Calculated properties

cubic perovskite LaCuO3 / HSE / formation energy: -2.0 eV per atom
SrAgAuGe (Cmcm) / r²SCAN / formation energy: -0.5 eV per atom